rev-vdW-DF2 predicts that the transition state for diffusion of S into the Al-terminated RuAl(100) surface (1.4 S atoms/nm², between its most stable site on the surface and that up to 2.15 Å deep) (remark: the saddle leads to a state with a displaced host atom) has a height of S above the clean surface's top atoms of -0.77 Å, a distance from S to the nearest Ru of 2.17 Å, a distance from S to the nearest Al of 2.45 Å and a Bader charge of S of -0.88 e.
r²SCAN-D4//ωB97X-D3(BJ) predicts that the gas-phase ion-pair formation e⁻ + AlMe3(NHMe2) → AlMe2(NHMe2)⁺ + CH3⁻ + e⁻ (remark: not checked against measurements) has a thermochemical threshold energy at 0 K of 8.33 eV.
r2SCAN predicts that an O atom (bonded to 1 In and 2 Ga; 2.53 Å from the defect) at interstitial H (charge -1; as H on metal; nearest metals Ga at 1.5 Å, Ga at 2.7 Å, In at 2.8 Å, Ga at 3.0 Å and Ga at 3.0 Å) in non-crystalline In–Ga–Zn oxide with [In]:[Ga]:[Zn] = 1:2:1 (remark: such values missed their lab check; a learned potential made the glass; usually not the lowest form at this charge; includes a lasting rearrangement of the glass) has a quadrupole coupling C_Q of ¹⁷O of 6.64 MHz and a field-gradient asymmetry η of 0.09.
LAK on r²SCAN geometries predicts that an O atom (bonded to 3 In and 1 Zn; 3.33 Å from the defect) at interstitial H (charge -1; as a hydroxyl; nearest metals Ga at 2.4 Å, Zn at 2.6 Å, Zn at 2.8 Å, In at 2.9 Å and Ga at 3.0 Å) in non-crystalline In–Ga–Zn oxide with [In]:[Ga]:[Zn] = 4:2:3 (remark: such values missed their lab check; a learned potential made the glass; metals trap two of the electrons, and in HSE06 such forms are almost never as stable as charge +1) has a quadrupole coupling C_Q of ¹⁷O of -1.89 MHz.
HSE06 ΔSCF on r²SCAN+rVV10 geometries gives an O atom (in Cl2HMoOS; bonded to Mo) of the adsorbed product of the step O-MoOCl3* + H2S → O-MoOCl2(SH)* + HCl (earlier: MoOCl4 binds at O-H and loses Cl as HCl) on α-cristobalite SiO2(101) with 4.9 single silanols per nm² (coverage 0.61 per nm²) (remark: not checked against measurements; the product may have lower forms) a core-level O 1s binding-energy shift (relative to O bonded to Mo in gaseous MoOCl4) of -1.17 eV.
r²SCAN-D4//ωB97X-D3(BJ) predicts that the gas-phase dissociative electron attachment e⁻ + MoOCl(OiPr) → MoO(OiPr) + Cl⁻ (remark: not checked against measurements) has a thermochemical threshold energy at 0 K of 0.82 eV.
r²SCAN molecular dynamics predicts that the recoil ejection of O from the surface of rearranged form of bare monoclinic HfO2(001) (kick along the outward normal to the O atom, which has 2 O-Hf bonds to the surface and is outermost, 1.06 nm² cell at 0 K) (remark: not checked against measurements) has a threshold recoil energy of 10.2 eV and a ratio of the threshold recoil energy to the frozen-atom removal energy of 1.05.
HSE06+rVV10 on r²SCAN+rVV10 geometries predicts that one Mo atom adsorbed on free-standing monolayer h-BN perforated by a six-atom (one-ring) hole (where it lands, in a periodic sheet of 66 atoms) has a highest filled level relative to the vacuum (on the atom's side) of -5.63 eV and a lowest empty level relative to the vacuum (on the atom's side) of -3.62 eV.
r²SCAN with semicore states gives an O atom (bonded to 1 In and 3 Zn at 1.90 to 2.27 Å) in amorphous In-Zn mixed oxide with a molar In-to-Zn ratio of 1:1 (defect-free, quenched sample 1) (remark: such values missed their lab check; a learned potential made the glass) a quadrupole coupling C_Q of ¹⁷O of 3.59 MHz.
r²SCAN on HSE06 geometries predicts that N at the Si position (NSi) in zinc-blende Si0.5Ge0.5 (an ordered alloy, charge 0, spin 1/2, about Td symmetry, nucleus: Si with 4 Ge at 2.40 to 2.42 Å, 6.2 Å from the atom with the most spin, mean of 12 alike) has a net spin on the atom (in its Voronoi cell) of 0.009 electrons.
HSE06 predicts that O-deficient site (V_O) with added H close to the a-SiO2/a-InGaZnO4 interface (0.7 Å into the amorphous InGaZnO4 from interface 2) (remark: one site in one model; a lower structure may be missing; the passivant doesn't stay bonded at the defect; includes a wider rearrangement of the stack; its depth differs with its charge; not checked against measurements) has a binding energy (positive if bound) relative to a free H atom (Fermi level at the VBM of amorphous InGaZnO4) of 5.36 eV, a binding energy (positive if bound) relative to a free H atom (Fermi level at mid-gap of amorphous InGaZnO4) of 4.05 eV and a binding energy (positive if bound) relative to a free H atom (Fermi level at the CBM of amorphous InGaZnO4) of 2.74 eV.
HSE06 ΔSCF on r²SCAN geometries gives an O atom (neighbours Ga at 1.93 Å (which has 4 O), Zn at 2.01 Å (5 O), Zn at 2.06 Å (4 O), In at 2.23 Å (6 O); 3.59 Å from the defect) at an O vacancy (charge +2; the missing O was bonded to 1 In and 3 Zn; nearest metals Zn at 2.0 Å, In at 2.2 Å, Zn at 2.4 Å, Zn at 2.7 Å and Zn at 3.3 Å) in a-InGaZnO4 (remark: not checked against measurements; a learned potential made the glass; includes a lasting rearrangement of the glass; without the cell's charged background, about 0.2 eV higher per unit of positive charge) a core-level O 1s binding-energy shift (relative to its element's mean in the defect-free film) of 0.35 eV.
harmonic transition-state theory on r²SCAN+rVV10//rev-vdW-DF2 gives NH_ads → H_ads + N_ads on the (110) surface of molybdenum (remark: the same calculation in rev-vdW-DF2 missed its lab check on barriers) a log10 of the forward rate constant in s⁻¹ (200 °C) of 2.1, a log10 of the forward rate constant in s⁻¹ (300 °C) of 4.1, a log10 of the forward rate constant in s⁻¹ (400 °C) of 5.5 and a log10 of the backward rate constant in s⁻¹ (300 °C, per site at unit coverages) of 0.9.
HSE06 on r²SCAN+rVV10 geometries gives Y-doped layered hexagonal Ga0.75Sc0.25N (4.17% of cation sites, layers held flat) (stress-free, one quasi-random Ga34Sc12Y2N48 cell) (remark: this method missed its lab check) a computed band gap (counting any defect levels) of 2.6 eV.
harmonic transition-state theory on rev-vdW-DF2 predicts that the reaction AlH(CH3)2* + TaF5* → AlH(CH3)2F* + TaF4* on the Al-terminated Al3Ta(110) surface (remark: this method missed its lab check on barriers) has a log10 of the forward rate constant in s⁻¹ (200 °C, per site at unit coverages) of 6.8, a log10 of the forward rate constant in s⁻¹ (300 °C, per site at unit coverages) of 8.0, a log10 of the forward rate constant in s⁻¹ (400 °C, per site at unit coverages) of 8.9 and a log10 of the backward rate constant in s⁻¹ (300 °C, per site at unit coverages) of 2.9.
rev-vdW-DF2 predicts that a Ti adatom on bare TiN(100) (remark: the same calculation in r2SCAN+rVV10 missed its lab check on metal adatoms; the program warned about an electronic state) has an adsorption energy from the free atom (negative if bound) of -3.231 eV.
HSE06 on r²SCAN+rVV10 geometries predicts that layered hexagonal (held flat) AlN with Lu on 33.3% of the cation sites (stress-free, one quasi-random Al32Lu16N48 cell) (remark: not checked against measurements) has an energy relative to the wurtzite phase of 171.9 meV per formula unit.
r2SCAN gives an O atom (bonded to 1 Ga and 2 Zn; 2.71 Å from the defect) at an O vacancy holding two H (charge 0; as two H on metals; the missing O was bonded to 1 In and 3 Zn; nearest metals Zn at 1.9 Å, Zn at 2.1 Å, In at 2.1 Å, Zn at 2.8 Å and Zn at 3.3 Å) in non-crystalline In–Ga–Zn oxide with [In]:[Ga]:[Zn] = 3:1:1 (remark: not checked against measurements; a learned potential made the glass; with the core hole its sign may differ) an initial-state O 1s binding-energy shift (relative to its element's mean in the defect-free film) of 0.04 eV and an initial-state O 1s binding-energy shift (relative to the same atom without the defect) of 0.26 eV.
PW6B95-D3(BJ)//ωB97X-D3(BJ) gives the reactant complex of the gas-phase reaction Si(CH3)2(N(CH3)2)2 + SiH3OH → Si(CH3)2(OSiH3)(N(CH3)2) + HN(CH3)2 (singlet; second reactant: a molecular model of a lone silanol, in its smallest model; surface modeled: silica) (remark: not checked against measurements) an enthalpy at 298 K relative to the separated reactants of -32.9 kJ/mol.
RPBE-D3//r²SCAN+rVV10 predicts that W(NtBu)2(NMe2)2 adsorbed on bare α-Al2O3(0001) (coverage 0.73 per nm², intact) (remark: not checked against measurements) has an adsorption energy (negative if bound) of -3.41 eV.
ωB97X-D3(BJ) predicts that gaseous SnHCl2⁻ (singlet, anion of: dichlorohydridotin) has a harmonic wavenumber (mode 1 of 6 in ascending order) of 102 cm-1, a harmonic wavenumber (mode 2 of 6 in ascending order) of 272 cm-1, a harmonic wavenumber (mode 3 of 6 in ascending order) of 291 cm-1, a harmonic wavenumber (mode 4 of 6 in ascending order) of 568 cm-1, a harmonic wavenumber (mode 5 of 6 in ascending order) of 572 cm-1 and a harmonic wavenumber (mode 6 of 6 in ascending order) of 1645 cm-1.
LAK on r²SCAN geometries predicts that the 102 O atoms in non-crystalline In–Ga–Zn oxide with [In]:[Ga]:[Zn] = 4:1:1 (defect-free, quenched sample 1) (remark: such values missed their lab check; a learned potential made the glass) has a mean size of the quadrupole coupling C_Q of ¹⁷O (over all) of 3.06 MHz, a mean size of the quadrupole coupling C_Q of ¹⁷O (over the 44 bonded to 3 metals) of 4.19 MHz and a mean size of the quadrupole coupling C_Q of ¹⁷O (over the 58 bonded to 4 metals) of 2.21 MHz.
PBEsol ΔSCF on r²SCAN+rVV10 geometries predicts that a Xe atom (bonded to Rh of the surface) of reacted XeF2 (split into Xe (on Rh) and 2 × F (on Rh)) on bare Rh(111) (coverage 1.01 per nm²) (remark: its lab check passed, but had no case like this; other products may be lower) has a core-level Xe 3d5/2 binding energy (from the Fermi level, calibrated to one measured line) of 669.71 eV.
r²SCAN+rVV10//rev-vdW-DF2 gives the reaction cyclo[C(CH3)(O)CHCHCHCH]* → CH3C(O)CHCHCHCH* on Ir(111) (remark: not checked against measurements) a reaction energy (each species adsorbed separately) of -0.23 eV.